We ran r2SCAN meta-GGA on O6PuRa2Zn [Fm-3m] and found that its E_form is -2.68 eV/atom.

We ran r2SCAN meta-GGA on WFeSn [F-43m] and found that its E_form is 0.33 eV/atom.